At the PBEsol+D3 level, a MgS₂(001) slab (space group No. 205) (12.1 Å film) shows an electron affinity of 3.1 eV. At the DFT-HSE06 level, an In₂Ga₃As₃Sb₂(100) slab (space group No. 44) (6.3 Å film) shows an electron affinity of 4.4 eV.